Simulation summary

With DFT (PBEsol), we obtain for NbGa3 (I4/mmm) (+0.8% uniaxial strain along [001]) an energy relative to the unstrained cell of 0.785 meV/atom and a uniaxial stress, positive in tension of 2.010 GPa.